Computed values

Compound; Space group; Theory; Result
clinopyroxene cobalt metagermanate; -; r2SCAN+U; "electron density-of-states effective mass 0.35 m0; Nc at room temperature 5.2e+18 cm⁻³; energy difference from the first conduction band to the next with the same spin 1.00 eV; hole mass 10 m0; density of states effective mass of holes 8.6 m0; effective density of states for holes at room temperature 6.3e+20 cm⁻³"
CaGeS2; Pmc2_1, orthorhombic; r²SCAN; "electron density-of-states effective mass 0.33 m0; Nc at room temperature 4.7e+18 cm⁻³; energy separation between the two lowest conduction bands 0.49 eV; hole mass 0.55 m0; density of states effective mass of holes 0.78 m0; effective density of states for holes at room temperature 1.7e+19 cm⁻³"
Hf3NaCs4H2F19; P2_1/m, monoclinic; r²SCAN; "electron density-of-states effective mass 2.5 m0; Nc at room temperature 1e+20 cm⁻³; energy separation between the two lowest conduction bands 0.00 eV; density of states effective mass of holes 23 m0; effective density of states for holes at room temperature 2.7e+21 cm⁻³; splitting of the top two valence bands 0.00 eV"
Al2Ge2O7; P2_1/c, monoclinic; r²SCAN; "electron density-of-states effective mass 0.40 m0; Nc at room temperature 6.3e+18 cm⁻³; energy separation between the two lowest conduction bands 1.81 eV; hole mass 2.5 m0; density of states effective mass of holes 6.4 m0; effective density of states for holes at room temperature 4e+20 cm⁻³"
ScAcSrO4; I4mm, tetragonal; r²SCAN; "electron density-of-states effective mass 0.58 m0; Nc at room temperature 1.1e+19 cm⁻³; energy separation between the two lowest conduction bands 0.64 eV; hole mass 2.0 m0; density of states effective mass of holes 7.7 m0; effective density of states for holes at room temperature 5.3e+20 cm⁻³"
LiCuSnO4; C2/m; r²SCAN; "electron density-of-states effective mass 11 m0; Nc at room temperature 9.2e+20 cm⁻³; energy difference from the first conduction band to the next with the same spin 0.01 eV; hole mass 2.9 m0; density of states effective mass of holes 3.8 m0; effective density of states for holes at room temperature 1.9e+20 cm⁻³"
Cs2KRuCl6; Fm-3m; r2SCAN+rVV10; "electron density-of-states effective mass 3.4 m0; Nc at room temperature 1.6e+20 cm⁻³; energy difference from the first conduction band to the next with the same spin 1.59 eV; separation between the spin-up and spin-down conduction band minima 1.20 eV; hole mass 6.1 m0; density of states effective mass of holes 5.7 m0"
PZT 75/25 (Pb4Zr3TiO12); Cm, monoclinic; r²SCAN; "electron density-of-states effective mass 0.88 m0; Nc at room temperature 2.1e+19 cm⁻³; energy separation between the two lowest conduction bands 0.06 eV; hole mass 0.92 m0; density of states effective mass of holes 1.5 m0; effective density of states for holes at room temperature 4.7e+19 cm⁻³"
C15H13N3O2; P-1; r2SCAN+rVV10; "electron density-of-states effective mass 5.5 m0; Nc at room temperature 3.3e+20 cm⁻³; energy separation between the two lowest conduction bands 0.08 eV; hole mass 31 m0; density of states effective mass of holes 11 m0; effective density of states for holes at room temperature 9.1e+20 cm⁻³"
Ho2Cu2O5; Pna21; r²SCAN; "electron density-of-states effective mass 11 m0; Nc at room temperature 9e+20 cm⁻³; energy difference from the first conduction band to the next with the same spin 0.00 eV; hole mass 12 m0; density of states effective mass of holes 11 m0; effective density of states for holes at room temperature 9.2e+20 cm⁻³"
Fe4LuBaO7; P2_1, monoclinic; r2SCAN+U; "electron density-of-states effective mass 14 m0; Nc at room temperature 1.3e+21 cm⁻³; energy difference from the first conduction band to the next with the same spin 0.00 eV; separation between the spin-up and spin-down conduction band minima 0.12 eV; hole mass 33 m0; density of states effective mass of holes 15 m0"
CdCuCsCl6; P312, trigonal; r2SCAN+rVV10; "electron density-of-states effective mass 15 m0; Nc at room temperature 1.5e+21 cm⁻³; energy difference from the first conduction band to the next with the same spin 0.03 eV; hole mass 10 m0; density of states effective mass of holes 18 m0; effective density of states for holes at room temperature 1.8e+21 cm⁻³"